DFT results

When an isolated Mn adatom on single-layer MoSe2 is calculated with HSE06+D3(BJ)//r2SCAN+rVV10 (remark: the same calculation in r2SCAN+rVV10 missed its lab check on metal adatoms), the adsorption energy from the free atom (negative if bound) is -0.798 eV.
We ran RPBE on a single Ni atom adsorbed on Pt(111) (remark: the same calculation in r2SCAN+rVV10 missed its lab check on metal adatoms) and found that its adsorption energy from the free atom (negative if bound) is -3.392 eV.
We ran GGA-PBEsol on a single Au adatom on Ag(111) under 3% of biaxial tension (remark: the same calculation in r2SCAN+rVV10 missed its lab check on metal adatoms) and found that its adsorption energy from the free atom (negative if bound) is -3.031 eV.
When a single Re atom adsorbed on Ir(111) is calculated with GGA-PBEsol (remark: the same calculation in r2SCAN+rVV10 missed its lab check on metal adatoms), the adsorption energy from the free atom (negative if bound) is -6.315 eV.